First-principles data

Compound & Symmetry & Method & Net moment [μB/atom] \\
\hline
Tl$_2$Mn$_3$Br$_8$ & C2/m & r²SCAN+U+rVV10 & 0.00 \\